Computed values

compound; system; theory; remark; defect-induced shift of the same atom's O K-edge onset [eV]; O K-edge XAS centroid shift vs. the same atom in the defect-free structure [eV]
amorphous InGaZnO4; "O atom (neighbours Ga at 1.86 Å (which has 4 O), Zn at 2.02 Å (4 O), In at 2.19 Å (5 O), In at 2.26 Å (6 O); 2.57 Å from the defect) at an O vacancy (charge 0; the missing O was bonded to 2 In, 1 Ga and 1 Zn; nearest metals In at 2.1 Å, Zn at 2.2 Å, In at 2.3 Å, Ga at 2.4 Å and Zn at 3.3 Å)"; LAK with a full core hole on r²SCAN geometries; "such values missed their lab check; a learned potential made the glass"; -0.21; 0.01